Computed values

cubic B4PN3 (space group #215), neutral P vacancy, calculated in a cell of 64 atoms by LDA (remark: doubtful) => net μ_spin per cell 0.192 Bohr magnetons, max. atomic spin moment ms 0.016 Bohr magnetons
AlBN2 (space group P3m1), Si substituting for Al (site 1 of 2), under -2% of biaxial strain in the (0001) plane (on the ordered crystal's own axes), 1 in 8 by PBEsol (remark: doubtful) => net μ_spin per cell 0.249 Bohr magnetons, max. atomic spin moment ms 0.010 Bohr magnetons
rhombohedral CrF3 (space group #167), neutral H at an interstitial site, calculated in a cell of 32 atoms by SCAN => net μ_spin per cell 25 Bohr magnetons, max. atomic spin moment ms 3.043 Bohr magnetons
monoclinic ordered Ge0.5Si0.5O2 (space group #5), Sb substituting for Ge, substituted fraction x = 1/6 by PBEsol => net μ_spin per cell 1 Bohr magnetons, max. atomic spin moment ms 0.201 Bohr magnetons